DFT results

| crystal | case | method | remark | result |
|---|---|---|---|---|
| monoclinic HfO2 | complex of substitutional carbon on the oxygen site and substitutional magnesium on the hafnium site, charge 0, spin 1, on the O site with 3 Hf at a mean 2.08 Å, about C1 symmetry, nucleus: O with 3 Hf at 2.13 to 2.18 Å and 1 Mg at 2.29 Å, 2.68 Å from the atom with the most spin | HSE06 | the ground state is unsure | a_iso(¹⁷O) -11.3 MHz; ¹⁷O dipolar hyperfine coupling T (A∥ = a_iso + 2T) -2.70 MHz; CQ(¹⁷O) 0.97 MHz; electric field gradient asymmetry parameter 0.87; atomic spin population (Voronoi partitioning) 0.042 electrons; site-projected net spin of s character (PAW sphere) 0.003 electrons |
| MgO | complex of substitutional titanium on the magnesium site and the oxygen vacancy, charge +1, spin 1/2, about C2v symmetry, nucleus: O with 5 Mg at 2.11 to 2.12 Å and 1 Ti at 2.13 Å, 2.13 Å from the atom with the most spin | PBEsol on HSE06 geometries | - | a_iso(¹⁷O) -0.87 MHz; ¹⁷O dipolar hyperfine coupling T (A∥ = a_iso + 2T) -3.27 MHz; atomic spin population (Voronoi partitioning) 0.027 electrons |